First-principles data

Q: What does learned potential, on a structure that it relaxed and DFT didn't give for the (100) PdTa4Te4 surface in Pbam (slab: large)?
A: The adsorption energy of H by a learned potential, on a structure that it relaxed and DFT didn't is 0.40 eV, the adsorption energy of OOH by a learned potential, on a structure that it relaxed and DFT didn't is 3.77 eV and the adsorption energy of H less that of OOH by a learned potential, on a structure that it relaxed and DFT didn't is -3.37 eV.

Task: estimate the learned potential, on a structure that it relaxed and DFT didn't result for the (210) Ag2Cd8InLa surface in I4_1/amd (slab: large).
Answer: adsorption energy of H by a learned potential, on a structure that it relaxed and DFT didn't -0.03 eV